Calculated properties

| crystal | space group | case | functional | remark | result |
|---|---|---|---|---|---|
| α-Al2O3 | R-3c | C on O's site next to Y on Al's site, charge +3, spin 1/2, about C1 symmetry, nucleus: Al with 5 O at 1.83 to 1.99 Å and 1 C at 2.19 Å, 2.19 Å from the atom with the most spin | DD-PBE0 on HSE06 geometries | the isotropic part lacks core polarization | isotropic ²⁷Al HFCC 5.31 MHz; b(²⁷Al) = (A_∥ − A_iso)/2 4.97 MHz |
| uncovered (110) face of molybdenum | - | band of the C-H stretch of CH3 bonded to In and Mo (the higher in wavenumber of 2 such; one mode per cell) at the reacting site after the step InMe3 → InMe2* + Me*, cell area 1.1 nm² | PBEsol | the product may have lower forms | average length of the stretching bonds 1.104 Å |
| amorphous InGaZnO_x (In/Ga/Zn molar ratio 2/3/1) | - | O atom (bonded to 2 In and 1 Ga; 3.18 Å from the defect) at interstitial H (charge +1; as a hydroxyl; nearest metals Ga at 2.5 Å, In at 2.6 Å, In at 2.6 Å, In at 2.8 Å and Zn at 3.2 Å) | HSE06 on r2SCAN geometries | such values missed their lab check; a learned potential made the glass; includes a lasting rearrangement of the glass | ¹⁷O quadrupole coupling C_Q (eQV_zz/h) 5.61 MHz |
| vanadium-doped P6₃mc ZnO with 1.39% substitution on the zinc sublattice (5.9×10²⁰ dopant atoms/cm³) | - | neutral dopants in a periodic supercell, undoped r2SCAN lattice parameters, without SOC | LAK on r2SCAN geometries | not checked against measurements | total magnetic moment per dopant 2.03 Bohr magnetons; site-projected magnetic moment of V 1.84 Bohr magnetons; magnetic moment on the atoms neighboring V 0.03 Bohr magnetons |
| gas-phase dissociation NiH(iPr-amd) → NiH + iPr-amd | - | iPr-amd: N,N'-diisopropylacetamidinato | B2GP-PLYP-D3(BJ)//ωB97X-D3(BJ) | not checked against measurements; spin-contaminated | bond dissociation energy at 0 K 3.56 eV |
| aqueous cleavage of the Ga-O bond of Ga(OH)2(H2O)-OSn(OH)3 (a cluster model of an oxide of In, Ga, Zn or Sn, such as IGZO or ITO) by H2O2 (keeping its O-O bond) | - | 3 additional explicit H₂O, etchant at 1 mol L⁻¹, path starting with binding of the new group at the metal center | ωB97M-V/SMD//B3LYP-D4 | this method missed its lab check; includes the metal's uptake of water; the metal may hold too few waters; forms with a further bridge, which can be much lower, were left out | electronic complexation energy (reactant complex minus separated reactants) -147.9 kJ/mol; TS1 electronic energy relative to infinitely separated reactants (Ga-O bond forming, H transferring) -108.0 kJ/mol; electronic energy of the second transition state (Ga–O bond breaking) with respect to the isolated reactants -98.4 kJ/mol; electronic energy of the post-reaction complex with respect to the separated reactants -108.8 kJ/mol |
| the aqueous cleavage of the Si-N bond of Si(NHSiH3)2(NH2)-NH2 (a cluster model of silicon nitride) by F⁻ with NH4⁺ | - | 3 further explicit waters, etchant at 1 mol/L, its parts already together, associative path | ωB97M-V/C-PCM//B3LYP-D4 | this method missed its lab check | reactant-complex free energy at 25 °C, referenced to the free reactants 25.8 kJ/mol; activation free energy from the separated reactants to the first transition state (Si–F bond formation) at 25 °C 53.4 kJ/mol; relative Gibbs energy of intermediate 1 (adduct, 25 °C, separated reactants = 0) -12.1 kJ/mol; second-intermediate free energy referenced to the free reactants (adduct, 25 °C) -10.9 kJ/mol; Gibbs free energy of TS2 (Si–N bond cleavage) relative to the separated reactants at 25 °C 11.1 kJ/mol; relative Gibbs energy of the post-reaction complex (25 °C, separated reactants as zero) -60.5 kJ/mol |
| SiC | F-43m, no. 216 | missing carbon atom at the silicon-terminated core of the 30° Shockley partial, Burgers vector 1/6⟨112⟩, line along ⟨110⟩, glide plane (111), core structure: glide set, with its core atoms paired along the line, one defect per 12.3 Å of line | r2SCAN | this method missed its lab check in Si | defect–dislocation binding energy at E_F = E_V + 0.49 eV, positive for attraction 1.00 eV; defect–dislocation binding energy at E_F = E_V + 1.72 eV, positive for attraction 2.32 eV |
| gallium zinc oxide (amorphous, 1 Ga per 1 Zn) | - | Zn atom (with a share of the trapped electrons; neighbours O at 1.87, 2.13 and 2.18 Å; nearest metal Ga at 2.48 Å; 1.41 Å from the defect) at an O vacancy (charge 0; the missing O was bonded to 1 Ga and 2 Zn; nearest metals Zn at 1.4 Å, Ga at 1.7 Å, Zn at 1.9 Å, Ga at 3.1 Å and Ga at 3.4 Å) | r2SCAN | not checked against measurements; a learned potential made the glass; with the core hole its sign may differ | Zn 1s XPS binding energy shift (initial-state approximation) referenced to the mean of all Zn sites in the defect-free film 1.11 eV; initial-state chemical shift of the Zn 1s XPS binding energy from the same atom's defect-free value 1.06 eV |
| pristine NiSi(010) in the Pnma setting with b as the smallest lattice parameter | - | C atom (bonded to H, O and 2 C) of intact adsorbed AlMe2(OiPr), surface concentration Γ = 0.44 nm⁻² | PBEsol ΔSCF on r2SCAN+rVV10 geometries | its lab check passed, but had no case like this; the thin slab distorts; the surface is metastable, as it has a lower form; at best metastable, as a reacted form is lower | C 1s binding energy (referenced to the Fermi level, calibrated to one measured line) 286.67 eV |
| Al7BN8 | Cm, no. 8 | N-site Si, ordered alloy, Wyckoff position 2a, neighbors: 1 B + 3 Al, mean distance 1.83 Å | HSE06 | not checked against measurements | ZPL energy for hole capture by the -1 charge state 3.07 eV; reorganisation energy λ for hole capture by a centre of charge -1 0.69 eV; mean phonon energy ħω for hole capture at q = -1 85 meV; S (Huang–Rhys, lower bound) for h⁺ capture at q = -1 8.1; classical activation energy for non-radiative capture of a hole by the defect with charge -1 2.06 eV; peak photon energy emitted if hole capture by the -1 charge state is radiative 2.38 eV |
| ABC-type thermal Ir ALD on Ir(111) (A = Ir(cod)Cp, B = O2, C = CH3OH) | - | doses: 10 Pa for 2 s then 100 Pa for 10 s then 100 Pa for 10 s, with 5 s purges, cod: 1,5-cyclooctadiene | a mean-field microkinetic model on rev-vdW-DF2 (worse than guessing on published processes) | this model missed its lab check; the model has no sink for the precursor's carbon, so any that stays limits growth; no sign that the precursor is stable; rests on which adsorbates are assumed to crowd each other; the precursor may go on decomposing, so the real window may end far lower; the film may be impure; near this end, the outcome rests on a by-product's vapour pressure, which is very unsure; near this end, etching may be this functional's error | upper temperature limit of the ALD window (scanned from 50 to 400 °C) 325 °C |